Simulation summary

[r²SCAN+D4] β-indium monoselenide (P6₃/mmc, No. 194), neutral vacancy on the In sublattice, 32-atom cell, Se-rich (remark: doubtful: it includes the strain energy of another functional's geometry): defect formation enthalpy ΔHf = 1.56 eV
[TPSS] ordered Ge₀.₅Si₂.₅N₄ (I4̄, No. 82): theoretical width of the largest electronic gap close to EF = 3.663 eV, theoretical ε(lowest unoccupied) − ε(highest occupied) = 3.663 eV